formula & symmetry & system & theory & remark & result \\
\hline
RbSbF6 & R-3 & - & DFT-r2SCAN & - & specific isochoric heat capacity c$_{v}$ at T = 298 K 0.516 J/(g K) \\
Br$_{6}$Mn$_{15}$O$_{20}$ & Fm$\bar{3}$m, No. 225 & at a temperature of 600 K & r2SCAN+U & These force constants put the top of the spectrum at 667 cm⁻¹, where frozen waves give 708, so the fit is doubtful & heat-carrier mean free path (median) 29 nm; median v$_{g}$ (heat carriers) 3.2 km/s; median heat-carrier lifetime 9.3 ps \\